Cd₄S₃Te (Cm) by GGA-PBEsol → heat of formation -0.53 eV atom⁻¹
Sr2ScNbO6 (P21/c), (010) surface, 5.7 Å film by rev-vdW-DF2 → ionisation energy 5.09 eV
Sn₃GaRh₄Ca₂ (C222), Pb at the Sn position (Pb_Sn) (4-fold site), 1 in 9 by rMS-RPBEl (remark: doubtful: it includes the strain energy of another functional's geometry) → energy of substitution 1.02 eV
L12 AgPt₃, Au at the Pt position (Au_Pt), 1 in 24 by r2SCAN+SOC (remark: doubtful: it includes the strain energy of another functional's geometry) → energy of substitution 0.11 eV
CdZn3Se2Te2 (P3m1) by r2SCAN+D3(BJ)-ATM → directional harmonic mean hole mass ⟨1/mh*⟩⁻¹ 0.302 m₀
FeSO₄ (Pnma) by SOGGA → calculated energy of the lowest unoccupied state relative to the highest occupied state 0.053 eV
InRh₄NbMg₂ (P4/mmm), Ni at the Rh position (Ni_Rh), 1 in 16 by GGA-PBEsol → density of states within about 0.4 eV of the Fermi energy 0.398 states/eV per atom
Sc3Rh2PdGa3 (P-62m), (10-10) surface, 12.4 Å film by r²SCAN → nearest-neighbor distance averaged over all atoms 2.621 Å, film thickness measured between the outermost atomic centers 10.77 Å, closest atom–atom distance 2.573 Å
BiCuTlCl₆ (C2) by GAM → magnetic moment per atom 0.11 Bohr magnetons per atom
AuAgCl₄ (C2/c), ultrathin sheet, 1 layer by HISS+SOC → calculated min. direct gap 3.095 eV
NbMo (Fd-3m), (110) surface, 9.0 Å film by r²SCAN → nearest-neighbor distance averaged over all atoms 2.682 Å, film thickness measured between the outermost atomic centers 6.846 Å, closest atom–atom distance 2.642 Å
AlGa₃As₂Sb₂ (Cmm2), neutral Ga antisite on the Al site (Ga_Al), 32-atom cell by r²SCAN → calculated largest energy gap near the Fermi level 0.445 eV, calculated energy of the lowest unoccupied state relative to the highest occupied state 0.445 eV
Sn₃TeSe₈ (R3̄m), ultrathin sheet, 2 layers by r2SCAN+D3(BJ) → conduction band minimum below the vacuum level 5.41 eV
Zn₃Mg₂Te₅ (I4̄m2), neutral Zn antisite on the Mg site (Zn_Mg), 30-atom cell, from the pure elements by GGA-PBEsol → formation energy 0.82 eV
AlGa₃N₄ (R3m), As at the N position (As_N) (site 4 of 4), 1 in 16 by r²SCAN → unit-cell edge length a 3.217 Å, cell parameter along the c axis 31.45 Å, mean distance between the dopant and its 4 nearest neighbours 2.222 Å, volume change per atom 5.465 %
SnPd₂BaSb (100) (P4/nmm), 7.0 Å film by MS-PBEl → work function Φ 3.39 eV
Au₄NiY₅ (110) (P4/mmm), 7.5 Å film by HSE (remark: doubtful: it includes the strain energy of another functional's geometry) → surface formation energy 1.07 J/m2
Co2TiSnO6 (R3) by MACE-MPA-0 (machine-learned potential) → shear modulus (VRH average) 58.88 GPa, aggregate Young's modulus Y (VRH) 157.7 GPa, highest Γ-point phonon frequency of the simulation cell 632.0 cm^-1, enthalpy of mixing ΔH_mix from the R3̄ end members CoTiO₃ and CoSnO₃ 27.34 meV per atom, Poisson's ratio (Voigt–Reuss–Hill average) 0.339, aggregate compressional wave velocity VP 6.569 km s⁻¹
EuFe4P12 (Im-3), Mn substituting for Fe, 1 in 8 by OFR2 (remark: doubtful: it includes the strain energy of another functional's geometry) → energy of substitution 0.37 eV
ZnAu₂MgBa (C2) by LDA → density of states within about 0.4 eV of the Fermi energy 0.450 states/eV per atom
K2Li2PbO4 (C2/m), neutral K interstitial, 27-atom cell, from the pure elements by MACE-MPA-0 (machine-learned potential) → formation energy 1.23 eV
Sn₆Cu₅Au (P3̄1m) by GGA-PBEsol → bulk modulus B 92 GPa
Sc₃Se (I4̄) by GGA-PBEsol → mean atomic volume 20.4 Å³ per atom
Y₂Mg₉Sr (C2/m), Ca at the Mg position (Ca_Mg) (site 2 of 3), 1 in 27 by HSE (remark: doubtful: it includes the strain energy of another functional's geometry) → energy of substitution 0.57 eV
SnKCsF₆ (C2) by DD-r2SCANH → calculated bandgap 11.95 eV
V₂Ti₃C₅ (010) (C2/m), 6.3 Å film by r²SCAN → work function Φ 4.05 eV
Mg5Pt6Al (Immm), (001) surface, 6.2 Å film by SevenNet-0 (machine-learned potential) → surface formation energy 1.23 J/m2
Cd₂OS (Cmc2₁), neutral O vacancy (V_O), 32-atom cell, from the pure elements by MACE-MPA-0 (machine-learned potential) → formation energy 2.98 eV
Hf₂S₃Se, neutral Se vacancy (V_Se) (site 2 of 2) in a sheet, 36-atom cell by HSE → conduction band minimum below the vacuum level 4.68 eV
KAg3Te2 (C2/m), (110) surface, 8.6 Å film by PBEsol+D3 (remark: doubtful: it includes the strain energy of another functional's geometry) → surface formation energy 0.58 J/m2
NdO₂ (010) (C2/m), 8.0 Å film by PET-OMat-S+D3(BJ) (machine-learned potential) → surface formation energy 1.35 J/m2
hexagonal TbH₃O₃ (0001), 8.8 Å film by r²SCAN → largest local magnetic moment (spin contribution) 5.948 Bohr magnetons